Computed values

In2Ga3AlN6 [#156] was studied in DFT (PBEsol), where its length of lattice vector a equals 3.275 Å and its c equals 16.21 Å.

Within DFT (PBEsol), the (100) surface of NiFe [Pmmn] (3.8 Å film) is found to have a DOS near E_F (about ±0.2 eV) of 1.095 states/eV per atom, a spin polarization near the Fermi level of -70.47 % and a maximum local spin moment of 2.921 Bohr magnetons.

ordered Na0.5Li0.5NbO3 [#146] was studied in PW91 (remark: doubtful: it includes the strain energy of another functional's geometry), where its E_f equals -2.60 eV atom⁻¹.

A slab model of the (001) surface of In (indium metal) (roughly 7 Å in thickness, outermost In sites occupied by Sb) was studied in DFT (r2SCAN), where its WF equals 4.74 eV.